C3GeSn4 (P-43m) by SevenNet-l3i5 (machine-learned potential) -> bulk modulus 98 GPa
InAl3N4 (P3m1), Ti substituting for In, 1 in 4 by PW91 -> substitution energy -2.9 eV
BP (P63/mmc), ultrathin sheet, 2L by rev-vdW-DF2 -> ionization potential 5.3 eV
InScO3 (R3c), (11-20) surface, 10.9 Å film by DFT (PBE) -> electron affinity 4.6 eV